Computed values

With GGA-PBEsol, we obtain for a (001)-oriented surface of monoclinic W$_{2}$P$_{3}$ (space group C2/m) (film thickness 7.6 Å) a surface energy of 2.01 J/m2.
Calculations on the (110) surface of Nb4Mo (space group I4/m) (15.4 Å film) with HSE (remark: doubtful: it includes the strain energy of another functional's geometry) yield a surface energy of 2.52 J/m2.
With optPBE-vdW, we obtain for the (111) surface of Cs2TaI6 (space group Fm-3m) (19.7 Å film) (remark: doubtful: it includes the strain energy of another functional's geometry) a surface energy of 0.16 J/m2.
Calculations on the (100) surface of SrPtAl2Si (space group I4mm) (8.4 Å film) with HSE (remark: doubtful: it includes the strain energy of another functional's geometry) yield a surface energy of 1.15 J/m2.
Calculations on the (100) surface of Cd4HgS5 (space group Imm2) (8.3 Å film) with MS2 (remark: doubtful: it includes the strain energy of another functional's geometry) yield a surface energy of 0.37 J/m2.
Calculations on a (010)-oriented surface of monoclinic Bi$_{4}$SeTe$_{5}$ (space group C2/m) (film thickness 6.5 Å) with GGA-PBEsol yield a surface energy of 0.43 J/m2.
With HSEsol, we obtain for the (10-10) surface of SrMgAl4 (space group P6/mmm) (16.1 Å film) (remark: doubtful: it includes the strain energy of another functional's geometry) a surface energy of 1.15 J/m2.
With vdW-DF2, we obtain for a (100)-oriented surface of tetragonal BaCuSeF (space group P4/nmm) (film thickness 8.3 Å) (remark: doubtful: it includes the strain energy of another functional's geometry) a surface energy of 0.49 J/m2.
With LDA, we obtain for a (110)-oriented surface of half-Heusler NaCdAs (film thickness 18.4 Å) (remark: doubtful: it includes the strain energy of another functional's geometry) a surface energy of 0.47 J/m2.
Calculations on a (110)-oriented surface of orthorhombic Ta$_{2}$CN (space group Cmc2$_{1}$) (film thickness 4.1 Å) with HSE03 (remark: doubtful: it includes the strain energy of another functional's geometry) yield a surface energy of 2.82 J/m2.
Calculations on a (110)-oriented surface of monoclinic Pd$_{2}$Au$_{3}$CuSn$_{6}$ (space group C2/m) (film thickness 12.3 Å) with vdW-DF-C09 (remark: doubtful: it includes the strain energy of another functional's geometry) yield a surface energy of 1.17 J/m2.
Calculations on a (010)-oriented surface of monoclinic Au$_{2}$Ag$_{7}$Ga$_{2}$ (space group C2/m) (film thickness 8.0 Å) with PET-MAD-S 1.6 (machine-learned potential) yield a surface energy of 1.11 J/m2.